At the r²SCAN level, Si3Ge in the P-4m2 structure with 2.08% substitution of Ge by Al (2.5×10²⁰ cm⁻³) (neutral dopants arranged periodically in an ordered alloy, cell fixed to the undoped r2SCAN cell) (remark: not checked against measurements) shows a mean linear strain ε_lin if the fixed-cell constraint were released of 0.027 %, a c-axis strain εc for an unconstrained cell of 0.076 %, a lattice strain perpendicular to the c axis upon cell relaxation of 0.002 %, a ratio of linear lattice strain to dopant concentration, ε/N of 1.07 Å3 and a computed lattice-strain contribution to the doping-induced band gap change of -0.002 eV.